Calculated properties

Task: estimate the r²SCAN+rVV10 result for a brannerite-type zinc metavanadate(111) slab.
Answer: γ$_{surf}$ 0.9 J/m^2